First-principles data

clean W(110), reaction Ru(tmm)(CO)3 → C7H5O3Ru* + H* (by C-H scission; Ru(tmm)(CO)3 = tricarbonyl(trimethylenemethane)ruthenium) at a full inhibitor layer of butylphosphonic acid (bound by BuPO3H2 → PC4H10O3* + ½ H2; 5.4 per nm²), less one molecule per cell,, 1.48 nm² cell, gas at 10 Pa
functional: transition-state theory on optB88-vdW//r2SCAN+rVV10
remark: not checked against measurements; an unconfirmed saddle; the reference layer relaxed to a lower form; with estimated vibrations
Arrhenius activation energy of the reaction from the adsorbed state (250 °C): 1.76 eV
log10 of the rate constant of the reaction from the adsorbed state in s⁻¹ (250 °C): -6.6
log10 of the reverse rate constant in s⁻¹ (250 °C): 11.1
log10 of the reaction probability per collision (250 °C): -19.6

amorphous Al2O3 with 7.2 OH per 100 Å² of surface, reaction [C2H3O2]* + Mo(cht)(CO)3 → [C2H3O2]Mo(cht)(CO)2* + CO (Mo(cht)(CO)3 = tricarbonyl(cycloheptatriene)molybdenum) at a full inhibitor layer of acetic acid (bound by AcOH + OH* → C2H3O2* + H2O; 5.4 per nm²), 1.11 nm² cell, gas at 10 Pa
functional: transition-state theory on rev-vdW-DF2//r2SCAN+rVV10
remark: not checked against measurements; an unconfirmed saddle; one patch of a glass that a learned potential made; the reference layer relaxed to a lower form; the slab has a lower form; with estimated vibrations
Arrhenius activation energy of the reaction from the adsorbed state (250 °C): 1.63 eV
log10 of the rate constant of the reaction from the adsorbed state in s⁻¹ (250 °C): -2.4
log10 of the reverse rate constant in s⁻¹ (250 °C): 8.5
log10 of the reaction probability per collision (250 °C): -15.7

a-Si3N4 with an areal density of 4.3 per nm² for NH2 and 4.3 per nm² for NH, reaction [C2H3O2]* + HfCpCl3 → Cl* + [C2H3O2]Hf(C5H5)Cl2 (HfCpCl3 = trichloro(cyclopentadienyl)hafnium) at a full inhibitor layer of acetic acid (bound by AcOH + NH2* → C2H3O2* + NH3; 4.3 per nm²), 1.16 nm² cell, gas at 10 Pa
functional: transition-state theory on rev-vdW-DF2//r2SCAN+rVV10
remark: not checked against measurements; from a constrained structure, not a true saddle; its edge-sharing tetrahedra may be unusually reactive; one patch of a glass that a learned potential made; the slab has a lower form; the true top may be higher; with estimated vibrations
Arrhenius activation energy of the reaction from the adsorbed state (250 °C): 1.24 eV
log10 of the rate constant of the reaction from the adsorbed state in s⁻¹ (250 °C): 1.2
log10 of the reaction probability per collision (250 °C): -12.9

amorphous SiO2 with 4.1 OH per 100 Å² of surface, reaction O-H* + HfCl4 → O-HfCl3* + HCl at a full inhibitor layer of (dimethylamino)trimethylsilane (bound by SiMe3(NMe2) + H* → SiC3H9* + C2H7N; 2.8 per nm²), 1.45 nm² cell, gas at 10 Pa
functional: transition-state theory on rev-vdW-DF2//r2SCAN+rVV10
remark: not checked against measurements; one patch of a glass that a learned potential made; the slab has a lower form; with estimated vibrations
Arrhenius activation energy of the reaction from the adsorbed state (250 °C): 1.25 eV
log10 of the rate constant of the reaction from the adsorbed state in s⁻¹ (250 °C): -0.5
log10 of the reverse rate constant in s⁻¹ (250 °C): 6.2
log10 of the reaction probability per collision (250 °C): -14.3

clean Ru(0001), reaction RuO4 → RuO3* + O* at a full inhibitor layer of ethanethiol (bound by EtSH → C2H5S* + ½ H2; 6.3 per nm²), 1.57 nm² cell, gas at 10 Pa
functional: transition-state theory on optB88-vdW//r2SCAN+rVV10
remark: not checked against measurements; each molecule is taken to wait as the bound ion; from a constrained structure, not a true saddle; the adsorbed precursor is ionized, so this holds only at about one per cell; the inhibitors move aside, over an unknown barrier; the rate leaves out the wait in a deeper state, so may be far too fast; the top may be a constrained point on the way into the layer; with estimated vibrations
Arrhenius activation energy of the reaction from the adsorbed state (250 °C): 0.79 eV
log10 of the rate constant of the reaction from the adsorbed state in s⁻¹ (250 °C): 4.0

amorphous HfO2 with 6.7 OH per 100 Å² of surface, reaction [C2H3O2]* + HfCp2Cl2 → Cl* + [C2H3O2]Hf(C5H5)2Cl* (HfCp2Cl2 = dichlorobis(cyclopentadienyl)hafnium) at a full inhibitor layer of acetic acid (bound by AcOH + OH* → C2H3O2* + H2O; 6.7 per nm²), 1.19 nm² cell, gas at 10 Pa
functional: transition-state theory on optB88-vdW//r2SCAN+rVV10
remark: not checked against measurements; a higher saddle may lie on the way; an unconfirmed saddle; one patch of a glass that a learned potential made; with estimated vibrations
Arrhenius activation energy of the reaction from the adsorbed state (250 °C): 1.34 eV
log10 of the rate constant of the reaction from the adsorbed state in s⁻¹ (250 °C): -1.2
log10 of the forward rate per site in s⁻¹, ignoring the reverse reaction (250 °C): -4.9

bare TiN(100), reaction [C4H7O]* + Ru(EtCp)(dmpd) → dmpd* + [C4H7O]Ru(EtCp)* (Ru(EtCp)(dmpd) = (2,4-dimethylpentadienyl)(ethylcyclopentadienyl)ruthenium) at a full inhibitor layer of butanal (bound by butanal → C4H7O* + ½ H2; 5.6 per nm²), 1.78 nm² cell, gas at 10 Pa
functional: transition-state theory on optB88-vdW//r2SCAN+rVV10
remark: not checked against measurements; from a constrained structure, not a true saddle; with estimated vibrations
Arrhenius activation energy of the reaction from the adsorbed state (250 °C): 6.18 eV
log10 of the rate constant of the reaction from the adsorbed state in s⁻¹ (250 °C): -45.9
log10 of the reaction probability per collision (250 °C): -57.7

bare Cu(111), reaction HfCp(NMe2)3 → C11H22HfN3* + H* (by C-H scission; HfCp(NMe2)3 = (cyclopentadienyl)tris(dimethylamido)hafnium) at a full inhibitor layer of acetylacetone (enol) (bound by Hacac → C5H7O2* + ½ H2; 2.7 per nm²), 1.48 nm² cell, gas at 10 Pa
functional: transition-state theory on rev-vdW-DF2//r2SCAN+rVV10
remark: not checked against measurements; the inhibitors move aside, over an unknown barrier; with estimated vibrations
Arrhenius activation energy of the reaction from the adsorbed state (250 °C): 1.25 eV
log10 of the rate constant of the reaction from the adsorbed state in s⁻¹ (250 °C): 0.7
log10 of the reaction probability per collision (250 °C): -13.5